a Ge vacancy near the interface of HfO2/SiO2 on Si0.75Ge0.25(001) strained to Si (3.1 Å into the Si0.75Ge0.25 from interface 4, the lower (001) face of Si0.75Ge0.25 against SiO2, at a site bonded to 2 Ge + 2 Si) was studied in HISS (remark: one site in one model; shallow levels aren't counted), where its stable charge with the Fermi level at the VBM of Si0.75Ge0.25 equals 1 e and its stable charge with the Fermi level at the CBM of Si0.75Ge0.25 equals -2 e. near-interface V_Ge in a SiO2/Si0.75Ge0.25(110) stack (Si0.75Ge0.25 strained to the Si lattice) (6.5 Å into the Si0.75Ge0.25 from interface 2, at a site bonded to 1 Ge + 3 Si) was studied in HSE06 (remark: one site in one model; shallow levels aren't counted; includes a wider rearrangement of the stack), where its stable charge with the Fermi level at the VBM of Si0.75Ge0.25 equals 0.00 e and its stable charge with the Fermi level at the CBM of Si0.75Ge0.25 equals -2 e. Within HISS, a Si vacancy near the interface of pseudomorphic Si on Si0.75Ge0.25(001) (2.0 Å into the Si from interface 1, at a site bonded to 4 Si) (remark: one site in one model; shallow levels aren't counted; a nearby site is lower; a lower state of another sort isn't counted) is found to have a stable charge with the Fermi level at the VBM of Si0.75Ge0.25 of 1 e and a stable charge with the Fermi level at the CBM of Si0.75Ge0.25 of -2 e.